With HSE06-D3(BJ)//r2SCAN+rVV10, we obtain for the reaction O-H* + MoO2Cl2 → O-MoO2Cl* + HCl at a full inhibitor layer of acetylacetone (enol) (bound by Hacac → C5H7O2* + H*; 0.7 per nm²) on non-crystalline SiO₂ with 4.1 surface OH groups per square nanometer (cell footprint 1.45 nm²) (remark: not checked against measurements; one patch of a glass that a learned potential made; the slab has a lower form) an apparent activation energy relative to the separated reactants of -0.31 eV, a barrier height measured from the adsorbed state of 0.77 eV, a reaction energy before product desorption, relative to the separated reactants of -0.84 eV and an overall energy change of reaction from isolated reactants to isolated products of -0.27 eV. Calculations on the sublimation Ti2(C10H15N)2(NMe2)4(s) → Ti2(C10H15N)2(NMe2)4(g) (C10H15N has SMILES [N-2]C12CC3CC(CC(C3)C1)C2) (molecular crystal, space group P21/c, 2 formula units per primitive cell) with rev-vdW-DF2 (remark: this method missed its lab check on differences between like compounds; this functional's sublimation energies depend on the pseudopotentials) yield a static sublimation energy without vibrational contributions of 175.0 kJ mol⁻¹, a heat of sublimation at 298 K (approximated as static energy − 2RT) of 170.0 kJ mol⁻¹, a negative of the intermolecular lattice energy of 181.4 kJ mol⁻¹ and a molecular relaxation energy (gas-phase minimum minus isolated molecule at its crystal geometry) of -6.4 kJ mol⁻¹. Calculations on the gas-phase dissociative ionization e⁻ + GaMe2(OH2) → GaMe(OH2) + CH3⁺ + 2 e⁻ with ωB97M-V//ωB97X-D3(BJ) (remark: not checked against measurements) yield a thermochemical threshold at 0 K of 11.19 eV. Calculations on Pt on Ti's site in α-Ti [P63/mmc] with PBEsol (remark: this method missed its lab check) yield an Ω_rel of -4.1 Å3, a dE_f/dε for biaxial strain in the (001) plane, tension positive of 41 meV/% and a dE_f/dε (uniaxial stress ∥ [100], tensile ε > 0) of 12 meV/%. Calculations on the Ge_Si-Se_Si complex in diamond cubic elemental silicon (charge +2, atom: Ge with 3 Si at 2.39 Å and 1 Se at 2.62 Å, part of the defect) with r2SCAN ΔSCF (remark: such values missed their lab check; one k-point can split like atoms by about 0.3 eV) yield an initial-state component of the Ge 2p XPS chemical shift, referenced to germanium substituting for silicon in the 0 charge state of 1.34 eV. With HSE06, we obtain for the V_Zn-Hᵢ complex in zincite (zinc monoxide) (ground-state configuration in each charge state) (remark: not checked against measurements) a lowest eigenvalue of the elastic dipole tensor in charge state -1, with the Fermi level at the VBM (positive for lattice expansion) of -0.9 eV, an intermediate principal value of the elastic dipole tensor (positive = expansive) for charge state -1, Fermi level at the VBM of 0.2 eV and a largest elastic dipole eigenvalue at charge -1, Fermi energy at the valence-band maximum (positive if the lattice expands) of 0.9 eV. Calculations on P21/c Hf₀.₅Zr₀.₅O₂ with 37.5% of the cations replaced by Ti (0 GPa, Ti₁₂Hf₁₀Zr₁₀O₆₄ quasirandom supercell, single configuration) with HSE06 on r2SCAN+rVV10 geometries (remark: not checked against measurements) yield a computed electronic band gap (counting any defect levels) of 4.3 eV. With PBEsol, we obtain for the 180° domain wall on (21-30) in wurtzite GaN (an IDB* with a kink every 2½ cells, whose step moves those kinks, at +2% biaxial strain across the polar axis) (remark: not checked against measurements) a domain wall formation energy (DWE) of 320.4 mJ/m², a ΔE‡ for a one-step displacement of the whole domain wall, per wall area of 172.2 mJ/m² and a polarization change from one side of the DW to the other of 253.0 μC cm⁻². With HSE06 on r2SCAN geometries, we obtain for an O atom (bonded to 1 In and 3 Zn; to 4 Zn without the defect; 3.00 Å from the defect) at interstitial H (charge -1; as a hydroxyl; nearest metals Zn at 2.4 Å, Zn at 2.5 Å, Zn at 2.5 Å, Zn at 2.6 Å and Zn at 2.7 Å) in amorphous InZnO_x (In/Zn = 1/5) (remark: such values missed their lab check; a learned potential made the glass; metals trap two of the electrons, and in HSE06 such forms are almost never as stable as charge +1; includes a lasting rearrangement of the glass) an electric quadrupole coupling constant C_Q of the O-17 nucleus of -1.17 MHz. Calculations on the gas-phase reaction ReF6 → ReF5 + F with a collision-limit estimate on CCSD(T)//PBE0-D3(BJ) (remark: not checked against measurements; spin-orbit coupling is treated only roughly) yield a log10 k∞ (s⁻¹), upper bound, 200 °C of -23.3, a log10 k∞ (s⁻¹), upper bound, 300 °C of -16.2 and a log10 k∞ (s⁻¹), upper bound, 400 °C of -11.2. With r2SCAN+rVV10 on rev-vdW-DF2 geometries, we obtain for an ordered monolayer of the thiol C11H24S (R-SH → RS* + ½ H2, R = undecyl) on bare TiN(100) (4.48 molecules per nm², 2 per cell) (remark: this kind of calculation missed its lab check; such changes were mostly too negative) a ΔΦ of 1.09 eV. With ωB97X-D3(BJ), we obtain for gaseous CH2FCl⁺ (doublet, cation of: chlorofluoromethane) a zero-point energy correction of 0.748 eV, a lowest harmonic frequency of 409 cm-1 and a highest harmonic frequency of 2850 cm-1.